First-principles data

CaMnTeO6 (0001) (P312, trigonal), half a plane of Ca termination above 3 O
functional: r2SCAN+U
moment within spheres of topmost atoms (Mn): 2.57 μB

LiTlNd2Mo4O16 (C2/c, monoclinic), point defect V_O, site 8f at 0.23 0.16 0.87, in the growth that favours it most
functional: r2SCAN with HSE06 band edges
formation energy with Fermi level at valence band top (charge +2): -3.05 eV
formation energy with Fermi level at valence band top (charge +1): -1.14 eV
formation energy with Fermi level at valence band top (charge 0): 1.64 eV
formation energy with Fermi level at valence band top (charge -1): 4.84 eV